We ran PBEsol on Al2PAs [Pmc2_1, #26] (remark: without LO-TO splitting) and found that its top zone-centre optical mode is 422 cm^-1.
We ran HSE06 on CoAu2AgIn [P3m1, #156] (remark: without LO-TO splitting) and found that its top zone-centre optical mode is 190 cm^-1.